Q: What does r²SCAN on HSE06 geometries give for the Tiᵢ defect in wurtzite GaN (P6₃mc, No. 186) (charge +2, spin 1, about C3v symmetry, nucleus: Ga with 4 N at 1.90 to 2.03 Å and 1 Ti at 2.65 Å, 2.65 Å from the atom with the most spin, mean of 3 alike) (remark: the isotropic part lacks core polarization; in a test radical the isotropic part was over 25% off the all-electron value)?
A: The ⁶⁹Ga isotropic hyperfine coupling is -20.5 MHz and the axial hyperfine coupling constant b of ⁶⁹Ga (with A∥ = a + 2b) is -1.04 MHz.

Task: estimate the DD-PBE0 on HSE06 geometries result for Ti_{Ga}-V_{Ga} in β-Ga₂O₃ (C2/m, No. 12) (charge 0, spin 1, on the Ga site with 4 O at a mean 1.84 Å and the Ga site with 4 O at a mean 1.84 Å, about C2h symmetry, nucleus: Ga with 6 O at 1.92 to 2.08 Å, 1.98 Å from the atom with the most spin, mean of 4 alike) (remark: the isotropic part lacks core polarization).
Answer: ⁶⁹Ga isotropic hyperfine coupling -42.3 MHz and axial hyperfine coupling constant b of ⁶⁹Ga (with A∥ = a + 2b) -0.26 MHz